Simulation summary

Calculations on CoPdGe$_2$ (P2$_1$/c, No. 14) (2 + 2 superlattice) with DFT-PBEsol yield a formation energy of -0.41 eV per atom.
With PBEsol+DMFT, we obtain for MnCrB$_2$ (P2/c, No. 13) (2 + 2 superlattice) a largest lasting moment of a d shell in the paramagnet of 0.656 μB, a largest instantaneous moment of a d shell of 2.010 μB and a mass enhancement of the quasiparticles of 1.568.